First-principles data

At the PBEsol+DMFT level, Nb2Fe3Co in P6_3/mmc, #194 shows a largest screened d-shell local moment in the paramagnetic phase of 0.611 μ_B, a max. instantaneous d moment of 1.891 μ_B and a quasiparticle mass renormalization of 1.605.
At the PBEsol+DMFT level, CoSeCl in C2/m, #12 shows a largest screened d-shell local moment in the paramagnetic phase of 0.041 μ_B and a max. instantaneous d moment of 1.329 μ_B.
At the PBEsol+DMFT level, WNiP in P-62m, #189 shows a largest screened d-shell local moment in the paramagnetic phase of 0.042 μ_B, a max. instantaneous d moment of 0.990 μ_B and a quasiparticle mass renormalization of 1.079.
According to PBEsol+DMFT, rhombohedral BiFeO3 in R3c (+5.4% shear strain between [0001] and [11-20]) has a largest screened d-shell local moment in the paramagnetic phase of 4.684 μ_B and a max. instantaneous d moment of 4.713 μ_B.
At the PBEsol+DMFT level, MoRu4Co3 in Cmm2, #35 shows a largest screened d-shell local moment in the paramagnetic phase of 0.394 μ_B, a max. instantaneous d moment of 1.779 μ_B and a quasiparticle mass renormalization of 1.467.
At the PBEsol+DMFT level, lithium niobite in P6_3/mmc, #194 (uniaxial strain ε = -3.6% along [11-20]) shows a largest screened d-shell local moment in the paramagnetic phase of 0.000 μ_B and a max. instantaneous d moment of 1.509 μ_B.
According to PBEsol+DMFT, SrMnAs2 in I4/mmm (at 1.5 GPa) has a largest screened d-shell local moment in the paramagnetic phase of 4.270 μ_B and a max. instantaneous d moment of 4.357 μ_B.
According to PBEsol+DMFT, Ca2PtNi3 in R-3m, #166 has a largest screened d-shell local moment in the paramagnetic phase of 0.134 μ_B, a max. instantaneous d moment of 0.962 μ_B and a quasiparticle mass renormalization of 1.539.
According to PBEsol+DMFT, MoAu5 in P2/m, #10 ((001) biaxial strain, ε = +0.8%) has a largest screened d-shell local moment in the paramagnetic phase of 2.039 μ_B and a max. instantaneous d moment of 2.663 μ_B.
According to PBEsol+DMFT, Cr4N in Pm-3m, #221 has a largest screened d-shell local moment in the paramagnetic phase of 1.179 μ_B, a max. instantaneous d moment of 2.522 μ_B and a quasiparticle mass renormalization of 1.733.
At the PBEsol+DMFT level, RhSeSO8 in Cm (at 8 GPa) shows a largest screened d-shell local moment in the paramagnetic phase of 0.837 μ_B and a max. instantaneous d moment of 1.424 μ_B.
At the PBEsol+DMFT level, Pb2RuTaO6 in P4/mmm, #123 (at p = 10 GPa) shows a largest screened d-shell local moment in the paramagnetic phase of 0.485 μ_B, a max. instantaneous d moment of 1.343 μ_B and a quasiparticle mass renormalization of 1.712.
According to PBEsol+DMFT, TaVSe4 in P2/m has a largest screened d-shell local moment in the paramagnetic phase of 1.241 μ_B, a max. instantaneous d moment of 2.144 μ_B and a quasiparticle mass renormalization of 2.084.
At the PBEsol+DMFT level, MnFe2Al in I4/mmm shows a largest screened d-shell local moment in the paramagnetic phase of 2.358 μ_B and a max. instantaneous d moment of 2.812 μ_B.
At the PBEsol+DMFT level, CrRhPtPd in P4mm (+1.5% biaxial strain in the (100) plane) shows a largest screened d-shell local moment in the paramagnetic phase of 1.643 μ_B, a max. instantaneous d moment of 2.645 μ_B and a quasiparticle mass renormalization of 2.080.
According to PBEsol+DMFT, Au6NiBi in P4/mmm (on the lattice of Pd6NiBi) has a largest screened d-shell local moment in the paramagnetic phase of 0.153 μ_B, a max. instantaneous d moment of 0.957 μ_B and a quasiparticle mass renormalization of 1.312.
At the PBEsol+DMFT level, VRh in P4/mmm (-1% uniaxial strain along [100]) shows a largest screened d-shell local moment in the paramagnetic phase of 0.369 μ_B, a max. instantaneous d moment of 1.915 μ_B and a quasiparticle mass renormalization of 1.359.
According to PBEsol+DMFT, 1T-vanadium ditelluride in P-3m1, #164 (uniaxial strain ε = +1% along [0001]) has a largest screened d-shell local moment in the paramagnetic phase of 0.938 μ_B, a max. instantaneous d moment of 2.122 μ_B and a quasiparticle mass renormalization of 1.896.
At the PBEsol+DMFT level, vanadium diselenide in P6_3mc, #186 (keeping the TaSe2 lattice) shows a largest screened d-shell local moment in the paramagnetic phase of 0.701 μ_B, a max. instantaneous d moment of 1.910 μ_B and a quasiparticle mass renormalization of 1.744.
At the PBEsol+DMFT level, Fe4Ni5 in I4/m, #87 (at p = 5 GPa) shows a largest screened d-shell local moment in the paramagnetic phase of 1.848 μ_B and a max. instantaneous d moment of 2.378 μ_B.
According to PBEsol+DMFT, rutile vanadium dioxide has a largest screened d-shell local moment in the paramagnetic phase of 0.661 μ_B, a max. instantaneous d moment of 1.575 μ_B and a quasiparticle mass renormalization of 2.015.
According to PBEsol+DMFT, Cu3GaS6 in Cmmm has a largest screened d-shell local moment in the paramagnetic phase of 0.014 μ_B, a max. instantaneous d moment of 0.432 μ_B and a quasiparticle mass renormalization of 1.004.
At the PBEsol+DMFT level, Zr4MoN4 in I4/m, #87 ((001) biaxial strain, ε = -1.5%) shows a largest screened d-shell local moment in the paramagnetic phase of 0.132 μ_B, a max. instantaneous d moment of 1.720 μ_B and a quasiparticle mass renormalization of 1.080.
At the PBEsol+DMFT level, Nb2Co4Si3 in P-3m1, #164 shows a largest screened d-shell local moment in the paramagnetic phase of 0.193 μ_B, a max. instantaneous d moment of 1.700 μ_B and a quasiparticle mass renormalization of 1.308.